DFT results

Compound  Symmetry  Case  Theory  Remark  Result
amorphous HfO2 and amorphous SiO2 between TiN(001) electrodes with 1.7 more O per nm²  -  Ti atom (bonded to 1 F at 1.98 Å and 5 N at 2.03 to 2.22 Å; bonded to the added F; in the electrode's outer plane against the amorphous HfO2) at interstitial F (1.8 Å into the amorphous HfO2 from the electrode's outer plane) in a stack  r2SCAN ΔSCF  atoms' shifts narrowly missed their lab check; one small model of the interface; includes a wider rearrangement of the stack  core-level Ti 2p binding-energy shift (relative to the same atom without the defect) 0.22 eV
tetragonal STO  I4/mcm  Y<sub>Ti</sub> center, charge -1, atom: Ti with 6 O at 1.85 to 2.01 Å, 3.9 Å from the defect  PBEsol ΔSCF on r2SCAN geometries  such values missed their lab check, which had only other elements  core-level Ti 2p binding-energy shift (relative to the perfect crystal) -0.06 eV
orthorhombic-phase Hf<sub>0.5</sub>Zr<sub>0.5</sub>O<sub>2</sub> with TiN(111) top and bottom electrodes and 5.6 O atoms added per nm²  -  Ti atom (bonded to 1 H at 1.74 Å and 5 N at 2.14 to 2.20 Å; bonded to the added H; 2.3 Å into the electrode from the electrode's outer plane that the polarization points towards) at interstitial H (2.6 Å into the electrode from the electrode's outer plane that the polarization points towards) in a stack  r2SCAN ΔSCF  atoms' shifts narrowly missed their lab check; one small model of the interface; the oxide has a head-to-head domain wall  core-level Ti 2p binding-energy shift (relative to the same atom without the defect) -0.05 eV
TiN(001)/a-HfO<sub>2</sub>/TiN(001) stack with 5.2 extra O atoms per nm²  -  Ti atom (bonded to 5 N at 1.97 to 2.14 Å; 2.3 Å from the defect's centre; in the electrode's outer plane) at an O vacancy (2.1 Å into the amorphous HfO2 from the electrode's outer plane) in a stack  LAK ΔSCF on r2SCAN geometries  atoms' shifts narrowly missed their lab check; one small model of the interface; the stack has a lower, rebuilt form; includes a wider rearrangement of the stack; atoms move off their sites  core-level Ti 2p binding-energy shift (relative to the same atom without the defect) -0.69 eV
anatase titanium dioxide  -  F<sub>O</sub>-H<sub>i</sub> pair, charge +2, atom: Ti with 5 O at 1.87 to 1.94 Å and 1 F at 2.22 Å, 2.2 Å from the defect  HSE06 ΔSCF on r2SCAN geometries  such values missed their lab check, which had only other elements  core-level Ti 2p binding-energy shift (relative to the perfect crystal) 0.23 eV
TiN(001)/a-SiO<sub>2</sub>/TiN(001) stack with 1.7 extra O atoms per nm²  -  Ti atom (bonded to 5 N at 2.01 to 2.15 Å; 3.0 Å from the defect's centre; in the electrode's outer plane) at C on O's site (2.7 Å into the amorphous SiO2 from the electrode's outer plane) in a stack  LAK ΔSCF on r2SCAN geometries  atoms' shifts narrowly missed their lab check; one small model of the interface; atoms move off their sites  core-level Ti 2p binding-energy shift (relative to the same atom without the defect) 0.08 eV
Ti<sub>3</sub>AlC(001)/monoclinic HfO<sub>2</sub>(001)/Ti<sub>3</sub>AlC(001)  -  Ti atom (bonded to 1 H at 2.03 Å, 2 C at 2.10 to 2.11 Å and 2 Al at 2.80 to 2.96 Å; bonded to the added H; 4.1 Å into the electrode from the electrode's outer plane) at interstitial H (4.1 Å into the electrode from the electrode's outer plane) in a stack  LAK ΔSCF on r2SCAN geometries  atoms' shifts narrowly missed their lab check; one small model of the interface; the stack's own moments are left out  core-level Ti 2p binding-energy shift (relative to the same atom without the defect) -0.04 eV
TiN(001)/m-ZrO<sub>2</sub>(010)/TiN(001) stack with 5.5 extra O atoms per nm²  -  Ti atom (bonded to 3 O at 1.78 to 2.32 Å and 2 N at 1.94 to 2.05 Å; 1.7 Å from the defect's centre; 0.8 Å outside the electrode's outer plane) at a Ti vacancy (in the electrode's outer plane) in a stack  r2SCAN ΔSCF  atoms' shifts narrowly missed their lab check; one small model of the interface; includes a wider rearrangement of the stack; atoms move off their sites  core-level Ti 2p binding-energy shift (relative to the same atom without the defect) 0.50 eV
TiN(001)/a-Al<sub>2</sub>O<sub>3</sub>/TiN(001) stack with 5.2 extra O atoms per nm²  -  Ti atom (bonded to 2 O at 1.87 to 2.19 Å and 4 N at 2.05 to 2.21 Å; bonded to the added O; in the electrode's outer plane) at O on N's site (in the electrode's outer plane) in a stack  PBEsol ΔSCF on r2SCAN geometries  atoms' shifts narrowly missed their lab check; one small model of the interface; the stack has a lower, rebuilt form  core-level Ti 2p binding-energy shift (relative to the same atom without the defect) 0.02 eV; initial-state part of the Ti 2p shift (relative to the same atom without the defect) 0.12 eV; final-state (screening) part of the Ti 2p shift (relative to the same atom without the defect) -0.10 eV
β-Si3N4  P63/m  C on N's site next to Ti on Si's site, charge -1, on the N site with 3 Si at 1.73 to 1.74 Å, atom: Ti with 1 C at 1.86 Å and 3 N at 1.91 Å, part of the defect  r2SCAN ΔSCF  such values missed their lab check, which had only other elements  core-level Ti 2p binding-energy shift (relative to Ti on Si's site at charge 0) -1.75 eV; initial-state part of the Ti 2p shift (relative to Ti on Si's site at charge 0) -1.70 eV; final-state (screening) part of the Ti 2p shift (relative to Ti on Si's site at charge 0) -0.05 eV
baddeleyite-type hafnia  -  Ti<sub>i</sub> center, charge +2, atom: Ti with 6 O at 1.93 to 2.50 Å and 2 Hf at 2.53 Å, part of the defect  PBEsol ΔSCF on r2SCAN geometries  such values missed their lab check, which had only other elements; the ground state's spin is unsure  core-level Ti 2p binding-energy shift (relative to Ti on Hf's site at charge 0) -2.28 eV